DFT results

We ran optPBE-vdW on the (11-20) surface plane of rhombohedral Fe2Co3Ni2 (R3m) (6.2 Å film) (remark: doubtful: it includes the strain energy of another functional's geometry) and found that its surface energy is 2.42 J/m2. We ran GGA-PBEsol on orthorhombic ZrNb7Ni (Imm2) and found that its mean density of states in a window of roughly ±0.4 eV centred on E_F is 1.054 states/eV per atom and its formation energy referenced to the I4/mmm phases of Zr8Ni and Nb8Ni is 31.07 meV/atom.